otherwise clean (2×1)-Si(001) with a lone P atom right below the active site, reaction GeH3* → GeH2* + H* (decomposition of an adsorbed fragment; the group's H moves to a surface Si atom that is three or more bonds from its site, and its Ge atom bonds to a surface Si atom that is two bonds from its site) at the two atoms of one dimer (Si-GeH3 and Si-H), 2.36 nm² surface cell by transition-state theory on rev-vdW-DF2//r²SCAN+rVV10 (remark: r2SCAN+rVV10 missed its lab check on barriers; a bare dimer is flat rather than buckled in some state; its electronic state is in doubt) -> log10 of the rate constant of crossing the barrier in s⁻¹ (400 °C) 7.8, log10 of the rate constant of crossing the barrier in s⁻¹ (600 °C) 8.9, log10 of the rate constant of crossing the barrier in s⁻¹ (800 °C) 9.7, log10 of the rate constant of crossing the barrier in s⁻¹ (1000 °C) 10.2
gas-phase reaction [Ti(SH)4]2 → 2 Ti(SH)4 by PBE0-D3(BJ) (remark: not checked against measurements) -> dissociation enthalpy at 298 K 102.9 kJ/mol, reaction entropy at 298 K and 1 bar 228 J/(mol K)
a (001) superlattice of rutile TiO2 and SiO2, 5 and 1 cation planes in turn, stress-free, space group C2/m, the ideal rutile cell's axes a ≤ b by r²SCAN+rVV10 (remark: this method missed its lab check; undoped rutile TiO2 comes out much too soft) -> soft-mode frequency along a 99 cm-1, soft-mode frequency along b 99 cm-1, soft-mode frequency along c 129 cm-1, soft-mode share of the ionic permittivity along a 0.11, soft-mode share of the ionic permittivity along b 0.11, soft-mode share of the ionic permittivity along c 0.57
clean Ru(0001) surface, reaction AlMe2(OiPr) → AlMe(OiPr)* + Me* (AlMe2(OiPr) = isopropoxodimethylaluminium) at a full inhibitor layer of acetylacetone (enol) (bound by Hacac → C5H7O2* + ½ H2; 2.5 per nm²), less one molecule per cell,, 10 Pa gas pressure, 1.57 nm² cell by transition-state theory on rev-vdW-DF2//r²SCAN+rVV10 (remark: not checked against measurements; with estimated vibrations) -> Arrhenius activation energy of the reaction from the adsorbed state (250 °C) 0.22 eV, log10 of the rate constant of the reaction from the adsorbed state in s⁻¹ (250 °C) 10.9, log10 of the reaction probability per collision (250 °C) 0.0
SiH adsorbed on the Si-terminated (112) surface of tetragonal WSi2 by rev-vdW-DF2 (remark: this method missed its lab check) -> formation energy (against SiH4(g) and H2(g)) -0.31 eV
the reaction SiCl3OC(CH3)(CHC(CH3)(O))* → SiCl2OC(CH3)(CHC(CH3)(O))* + Cl* on Si-terminated MnP-type RhSi(011) (axes b < a < c) by optB88-vdW//rev-vdW-DF2 (remark: not checked against measurements; a lower, chelated state may have been missed) -> reaction energy (each species adsorbed separately) -1.26 eV
tetragonal (P42/nmc) HfO2 with Y on 6.25% of the cation sites and Nb on 6.25% of the cation sites, clamped to the polar phase's (001) plane at 0% biaxial strain, in its own lowest orientation, one quasi-random Hf28Y2Nb2O64 cell by r2SCAN (remark: not checked against measurements; the tetragonal cell is distorted, and is tetragonal only on average) -> calculated band gap (counting any defect levels) 3.82 eV
gaseous MnI(CO)5⁺, doublet, cation of: pentacarbonyliodomanganese by ωB97M-V//ωB97X-D3(BJ) -> electronic energy of the sextet relative to the doublet 0.21 eV
OH-terminated amorphous HfO2 (6.7 OH nm⁻²), reaction O-H* + Ru(tmm)(CO)3 → O-Ru(CO)3(tmm·H)* (Ru(tmm)(CO)3 = tricarbonyl(trimethylenemethane)ruthenium) at a full inhibitor layer of butylphosphonic acid (bound by BuPO3H2 + OH* → PC4H10O3* + H2O; 3.3 per nm²), 10 Pa gas pressure, 1.19 nm² cell by transition-state theory on ωB97M-V//r²SCAN+rVV10 (remark: not checked against measurements; a higher saddle may lie on the way; from a constrained structure, not a true saddle; one patch of a glass that a learned potential made; with estimated vibrations) -> log10 of the rate constant of the reaction from the adsorbed state in s⁻¹ (250 °C) -14.2
H atom transfer from adsorbed MoH2 to the Si-terminated Mo5Si3(110) surface, leaving MoH* by optB88-vdW//rev-vdW-DF2 (remark: the same calculation in rev-vdW-DF2 missed its lab check) -> activation barrier from the adsorbed reactant 0.06 eV
gaseous TaCl(OMe), name: chloro(methoxo)tantalum by ωB97X-D3(BJ) (remark: a ground state's spin is unsure) -> Hirshfeld charge on the Ta atom 0.32 e, Hirshfeld charge on the Cl atom -0.21 e, Hirshfeld charge on the methoxo ligand -0.11 e, Hirshfeld spin population on the Ta atom 1.00, Hirshfeld spin population on the Cl atom 0.00, Hirshfeld spin population on the methoxo ligand -0.01
Si2N2O on (001) silicon, O atom (bonded to 2 Si at 1.60 to 1.62 Å with an angle of 116°; 2.6 Å from the defect's centre; 4.1 Å into the amorphous Si2N2O from the interface) at a Si dangling bond (backed by two N and one O) with added OH (charge 0; 3.9 Å into the amorphous Si2N2O from the interface) in a stack by HSE06 ΔSCF (remark: atoms' shifts narrowly missed their lab check; one small model of the interface) -> core-level O 1s binding-energy shift (relative to the same atom without the defect) 0.39 eV